- Rh3CoRu4 (space group P2/m): r²SCAN volume 13.4 A^3/atom
- cubic Ti-Ru-Rh compound Ti2RuRh (space group Fm-3m): r²SCAN+rVV10 electronic density of states near the Fermi level (within about 0.4 eV) 0.883 states/eV per atom
- tetragonal ordered In0.25Ga0.5Al0.25Sb (space group P-42m), Hg(Ga) center, 1 in 8: r²SCAN unit-cell parameter a 6.269 Å, unit-cell parameter c 6.265 Å, average distance from the impurity site to the 4 nearest atoms 2.785 Å, relative change in mean atomic volume 0.858 %
- orthorhombic ordered LaP0.2As0.8 (space group Immm), (100) surface, 8.6 Å film: r²SCAN electron affinity χ 3.07 eV
- TiCoSi (space group P-62m), Mg substituting for Ti, 11.1% Mg: BEEF-vdW electronic density of states near the Fermi level (within about 0.4 eV) 0.707 states/eV per atom
- tetragonal MgZr2As2 (magnesium zirconium arsenide) (space group P4/mbm), (101) surface, 12.8 Å film: HSE03 calculated energy gap 0.00 eV
- HfPt6Ag (space group P4/mmm), neutral Ag-on-Pt antisite (next to 2 Ag, 2 Hf and 8 Pt), 32-atom cell: r²SCAN+SOC electronic density of states near the Fermi level (within about 0.4 eV) 0.719 states/eV per atom
- FeAuZn (space group P4/nmm), (101) surface, 11.3 Å film: HSE12s E_vac − EF 4.09 eV
- Li2HfZr3N6 (space group Cm): r²SCAN (remark: doubtful) CBM effective mass 0.68 mₑ
- trigonal ordered Al0.75Ga0.25SF (space group P3m1): rVV10 harmonic mean of the directional hole effective masses 1.883 mₑ, shear modulus (VRH average) 19.15 GPa, E_VRH 48.82 GPa, single-crystal elastic constant C11 96.48 GPa, single-crystal elastic constant C12 32.74 GPa, single-crystal elastic constant C13 17.63 GPa
- monoclinic Pd8Al2Sb (palladium aluminum antimonide) (space group C2/m): HSE (remark: doubtful: it includes the strain energy of another functional's geometry) enthalpy of formation -0.78 eV per atom
- CaY3 (space group P63/mmc), Hf substituting for Ca, 1 in 6: PET-OMAD-S (machine-learned potential) ΔE_sub 0.01 eV
- tetragonal CuAlSe2 (copper aluminum selenide) (space group P4_2/m), (101) surface, 16.7 Å film: DFT-LDA valence band maximum below the vacuum level 5.78 eV
- monoclinic ordered Hf0.6Zr0.4S0.8Se1.2 (space group Cm), 2D sheet, 1 layer: r²SCAN+D3(BJ)+SOC harmonic mean of the directional hole effective masses 0.208 mₑ
- hcp Sn (space group P6_3/mmc), (10-11) surface, 10.2 Å film: HSE calculated energy gap 0.00 eV; vs experiment: bulk Sn (α, Fd-3m): band gap = 0.0 eV (300 K)
- orthorhombic Zr-Zn-In compound Zr2ZnIn (space group Pmmm), (110) surface, 5.0 Å film: vdW-DF2 electronic density of states near the Fermi level (within about 0.2 eV) 1.182 states/eV per atom
- rhombohedral ordered Mg0.2Cd0.2Hg0.6S (space group R3m), Br(S) center (next to 1 Cd and 3 Hg), 1 in 20: HSE (remark: doubtful: the k-mesh, or the interpolation on it, may be too coarse) calculated largest eigenvalue gap in the neighborhood of the Fermi level 0.894 eV
- cubic Ni-Cu-Al compound NiCuAl2 (space group Fm-3m): GGA-PBEsol volume 12.2 A^3/atom
- orthorhombic Hf3Zr2MnGaSb2 (space group Amm2): LDA (VWN) net spin moment 0.36 μ_B/atom
- hexagonal RuO3 (ruthenium oxide) (space group P6_322), Cl(O) center, 1 in 18: r²SCAN+rVV10 electronic density of states near the Fermi level (within about 0.4 eV) 0.489 states/eV per atom
- orthorhombic Sr2Rh4BiSb3 (strontium rhodium bismuth antimonide) (space group C222), V(Sr)^× center, 30-atom cell, from the pure elements: r²SCAN+SOC (remark: doubtful: it includes the strain energy of another functional's geometry) E_form 3.58 eV
- Au10ZnAgSb2 (space group I4/mmm): r²SCAN calculated density 14.52 g/cm³, mean nearest-neighbour distance 2.877 Å, unit-cell parameter a 5.798 Å, unit-cell parameter c 16.23 Å, average distance between Ag and its 12 nearest neighbours 2.907 Å, average distance between Zn and its 12 nearest neighbours 2.887 Å
- rock salt HfN (space group Fm-3m), As(N) center, 1 in 27: PET-OMat-S (machine-learned potential) ΔE_sub 5.10 eV
- orthorhombic Zr2TiN (zirconium titanium nitride) (space group Immm), (010) surface, 8.1 Å film: r²SCAN electronic density of states near the Fermi level (within about 0.2 eV) 0.774 states/eV per atom